Q: What does r2SCAN give for ordered ScHf₁.₅Ti₃.₅N₆ in Cmmm?
A: The total magnetic moment per atom is 0.0 Bohr magnetons per atom.